Calculated properties

HSE06 on r2SCAN geometries gives a Ga atom (with a share of the trapped electrons; neighbours O at 1.81, 1.91 and 1.95 Å; nearest metal In at 2.57 Å; 3.46 Å from the defect) at interstitial H (charge -1; as a hydroxyl; nearest metals Ga at 2.3 Å, Zn at 2.5 Å, Zn at 2.8 Å, Ga at 2.9 Å and In at 2.9 Å) in amorphous oxide with a metal composition of In:Ga:Zn = 2:3:1 (remark: such values missed their lab check; a learned potential made the glass; it may ionize in a larger cell; metals trap two of the electrons, and in HSE06 such forms are almost never as stable as charge +1) a ⁷¹Ga quadrupolar coupling constant C_Q of -27.6 MHz and an electric field gradient asymmetry parameter of 0.84.

DFT (r2SCAN) predicts that a metal with a share of the trapped electrons at an O vacancy holding one H (charge -1; with two electrons trapped on metals) in a-InGaZnO₄ (low density, 5.24 g/cc) (remark: such values missed their lab check; a learned potential made the glass; some sites may ionize in a larger cell; most sites are probably less stable than at charge +1) has a magnitude of the ⁶⁷Zn quadrupole coupling constant C_Q, averaged over 11 sites where the metal is Zn of 21.1 MHz, a lower end of the range of ⁶⁷Zn C_Q magnitudes across 11 sites occupied by zinc of 9.0 MHz, a largest absolute ⁶⁷Zn quadrupole coupling constant C_Q among 11 sites occupied by Zn of 46.0 MHz, a 1σ scatter of absolute ⁶⁷Zn C_Q values over 11 sites occupied by Zn of 10.9 MHz, a mean abs(C_Q) of ⁶⁷Zn over 3 sites coordinated by 2 O and 1 H of 26.4 MHz and an average of abs(C_Q) for zinc-67 over the 7 sites where it is bound to 3 O of 15.2 MHz.

DD-RSH-CAM gives the point defect Pt_Y in YAl₃N₄ (Cm) (an ordered alloy) a ZPL position for hole capture by a center of charge -1 of 2.49 eV, a relaxation energy for hole capture in charge state -1 of 0.61 eV, an average phonon energy for hole capture in charge state -1 of 63 meV, a lower bound on the HR factor for hole capture at charge -1 of 9.6, a crossing-point barrier for nonradiative multiphonon hole capture by the center in charge state -1 of 1.44 eV and an emission peak energy for radiative hole capture in charge state -1 of 1.88 eV.

a mean-field microkinetic model on r2SCAN+rVV10//rev-vdW-DF2 (worse than guessing on published processes) predicts that thermal atomic layer deposition of MoSi₂ from Mo(PF₃)₆ followed by SiH₄ and then H₂ on the Mo/Si-terminated (110) surface of tetragonal MoSi₂ (doses: 10 Pa for 2 s then 100 Pa for 10 s then 100 Pa for 10 s, with 5 s purges) (remark: this model missed its lab check; no growth of MoSi2; that may be false, as this functional puts deposition too far uphill) has a net number of Mo atoms deposited per unit area per cycle at 100 °C of 0.00 atoms/nm², a net number of Si atoms deposited per unit area per cycle at 100 °C of 0.00 atoms/nm², a net number of Mo atoms deposited per unit area per cycle at 200 °C of 0.00 atoms/nm², a net number of Si atoms deposited per unit area per cycle at 200 °C of 0.00 atoms/nm², a net number of Mo atoms deposited per unit area per cycle at 300 °C of 0.00 atoms/nm² and a net number of Si atoms deposited per unit area per cycle at 300 °C of 0.00 atoms/nm².

r2SCAN+rVV10 predicts that the etch step (*Si)2(*SiH)Si(NH2) + HBr(g) → (*Si)2(*SiH)SiBr + NH3(g) (HBr replacing NH2) on Si(100)-(2×1), with one NH2 and one H on each dimer, and every NH2 on the same side of the row (1.18 nm² cell) (remark: not checked against measurements; a proton is already shared or passed in the adsorbed state) has an energy of adsorption before reaction (negative = favourable) of -1.07 eV.

LAK on r2SCAN geometries gives a Ga atom (bonded to 4 O; to 5 O without the defect; 2.72 Å from the defect) at interstitial H (charge -1; as a hydroxyl; nearest metals Ga at 2.3 Å, Zn at 2.5 Å, Ga at 2.7 Å, Zn at 2.8 Å and Ga at 2.9 Å) in amorphous ternary oxide containing gallium and zinc in a mole ratio of 2 to 1 (remark: such values missed their lab check; a learned potential made the glass; metals trap two of the electrons) a ⁷¹Ga quadrupolar coupling constant C_Q of -13.9 MHz.

HSE06 (relaxed in HSE06) predicts that amorphous gallium zinc oxide (5:1 Ga:Zn) with one O replaced by N (at an O site originally bonded to Ga at 1.84 Å, Ga at 1.86 Å, Ga at 2.01 Å) (remark: a learned potential made the glass; not checked against measurements, and a related check on crystals missed; one site in one model; may include the glass's own relaxation; includes a lasting rearrangement of the glass) has a (1+/0) charge transition level below the CBM of 1.98 eV, a (1+/1-) charge transition level above the VBM of 2.00 eV and a (1+/0) charge transition level above the VBM of 1.62 eV.

DD-r2SCAN + one-dimensional multiphonon theory with HSE06 coupling predicts that the point defect W_Hf in HfO₂ (Pca2₁) (net spin 1 μB at charge -3 and 0 μB at charge -4) (remark: the repulsion is overstated; such values missed their lab check badly, and real capture can be far faster) has an electron capture cross-section σ_n at 300 K via direct multiphonon emission, defect charge q = -3 before capture of 1.3e-19 cm².